{"formula": "tungsten", "sg": "Im3̄m", "case": "F interstitial at the 1/2⟨111⟩ screw dislocation, slip vector 1/2⟨111⟩, line sense along ⟨111⟩, one defect per 8.2 Å of dislocation length", "xc": "DFT-PBEsol", "remark": "the same calculation in r2SCAN missed its lab check", "dislocation binding energy Eb (Eb > 0 means attraction) [eV]": 1.57}
{"formula": "CaCd₂", "sg": "Imma", "case": "crystal structure from r²SCAN, cell edges a, b, c in order of increasing length", "xc": "DFT-HSE06", "areal ballistic conductance for transport normal to the (111) plane [×10¹⁵ S/m²]": 0.516}
{"formula": "rutile-phase TiO₂", "case": "(101) film at -1% biaxial strain, space group P21/c, the ideal rutile cell's axes", "xc": "DFT-PBEsol", "remark": "the same calculation in r2SCAN+rVV10 missed its lab check; r2SCAN+rVV10 missed a lab check of how strain shifts anatase's soft mode; undoped rutile TiO2 comes out much too soft", "soft-mode frequency ωs in the a direction [cm-1]": 79, "wavenumber of the soft transverse optical phonon polarised along b [cm-1]": 76, "soft TO mode frequency for E ∥ c [cm-1]": 79, "proportion of the ionic dielectric response along a arising from the soft phonon": 0.47, "relative contribution of the soft mode to the lattice dielectric constant along b": 0.12, "Δε_soft/ε_ion along c": 0.84}
{"formula": "the gas-phase dissociation Cu(OMe)2 → Cu(OMe) + OCH3", "xc": "r2SCAN-D4//ωB97X-D3(BJ)", "remark": "not checked against measurements; the double hybrid and the other functionals disagree", "energy required to break the bond at T = 0 K [eV]": 3.02}
{"formula": "t-phase Hf₀.₅Zr₀.₅O₂ (space group P42/nmc) with 6.25 cation% Ce", "case": "epitaxially strained to the (111) plane of the polar phase at -1% biaxial strain, in its own lowest-energy orientation, single Hf₁₅Zr₁₅Ce₂O₆₄ SQS", "xc": "HSE06 on r2SCAN+rVV10 geometries", "remark": "not checked against measurements", "computed bandgap (counting any defect levels) [eV]": 4.27}
{"formula": "vapor-phase elimination of atomic I from LaI₂ to give LaI", "xc": "B2GP-PLYP-D3(BJ)//ωB97X-D3(BJ)", "remark": "not checked against measurements; includes a large, rough spin-orbit shift; a ground state's spin is unsure", "energy required to break the bond at T = 0 K [eV]": 3.97}
{"formula": "amorphous 1:2:1 indium-gallium-zinc oxide", "case": "H atom (of a hydroxyl; nearest O at 0.966 and 2.55 Å; its O has Zn at 1.99 Å (which has 4 O), Zn at 2.02 Å (4 O), Zn at 2.14 Å (4 O)) at interstitial H (charge -1; as a hydroxyl; nearest metals Zn at 2.5 Å, Zn at 2.5 Å, Zn at 2.5 Å, Ga at 3.2 Å and Ga at 3.2 Å)", "xc": "HSE06 on r2SCAN geometries", "remark": "such values missed their lab check, which had only other elements; a learned potential made the glass; metals trap two of the electrons, and in HSE06 such forms are almost never as stable as charge +1; includes a lasting rearrangement of the glass", "²H QCC (C_Q) [MHz]": 0.303, "η (EFG)": 0.02}
{"formula": "gas-phase dissociative electron attachment e⁻ + Ge(CH2Ph)Cl3 → Ge(CH2Ph)Cl2 + Cl⁻", "xc": "r2SCAN-D4//ωB97X-D3(BJ)", "remark": "not checked against measurements", "thermochemical onset at 0 K [eV]": 0.29}
{"formula": "single Cu adatom on a pseudomorphic Ni monolayer on Cu(111)", "xc": "transition-state theory on PBEsol", "remark": "not checked against measurements; the added element's arrangement is assumed; only a scale, as the barrier is under 3 kT", "surface-diffusion hop rate per path, lowest-barrier direction, 25 °C [s⁻¹]": 1.7e+11, "surface-diffusion hop rate per path, lowest-barrier direction, 100 °C [s⁻¹]": 2.8e+11, "surface-diffusion hop rate per path, lowest-barrier direction, 250 °C [s⁻¹]": 5e+11, "surface-diffusion hop rate per path, lowest-barrier direction, 400 °C [s⁻¹]": 6.9e+11}
{"formula": "pseudomorphic Hf on Nb(100)", "xc": "rev-vdW-DF2", "remark": "the same calculation in r2SCAN+rVV10 missed its lab check on wetting", "energy cost per film atom of growing monolayer 1 from strain-free bulk metal (negative when wetting is favoured) [eV]": -0.57, "ΔE per atom for adding monolayer 2 from unstrained bulk metal [eV]": 0.22, "ΔE per atom for adding monolayer 3 from unstrained bulk metal [eV]": 0.08, "energy per unit area to cover the bare substrate with one monolayer taken from the bulk metal [J m⁻²]": -0.85, "−E_ads per atom for the first monolayer, relative to free atoms (positive = bound) [eV]": 7.05, "burial energy per atom of the first monolayer, below the substrate's top layer [eV]": 0.88}
{"formula": "amorphous In-Ga-Zn oxide (In:Ga:Zn = 4:1:1)", "case": "In atom (with a share of the trapped electrons; neighbours O at 2.13, 2.18 and 2.21 Å; nearest metal In at 2.74 Å; 2.69 Å from the defect) at interstitial H (charge -1; as a hydroxyl; nearest metals Ga at 2.5 Å, In at 2.6 Å, In at 2.7 Å, Ga at 2.8 Å and In at 3.1 Å)", "xc": "HSE06 on r2SCAN geometries", "remark": "such values missed their lab check, which had only other elements; a learned potential made the glass; metals trap two of the electrons, and in HSE06 such forms are almost never as stable as charge +1; includes a lasting rearrangement of the glass", "¹¹⁵In C_Q [MHz]": 382, "η (EFG)": 0.40}
{"formula": "La substituting for Zr paired with an O vacancy at the 180° domain wall on (010) in polar orthorhombic (Pca2₁) ZrO₂", "case": "no sign change of the tetragonal X2⁻ mode, polar layers in register, net charge +1, defect at fractional positions (0, 0, 0) and (-0.25, -0.25, 0.25) of the nonpolar parent, O site with CN = 3, wall area 54 Å² per defect, wall migration by the shift-inside path (O stays in its cation tetrahedron)", "xc": "PBEsol on r2SCAN+rVV10 geometries", "remark": "not checked against measurements", "domain-wall motion barrier without the defect, for the same wall area [eV]": 0.098}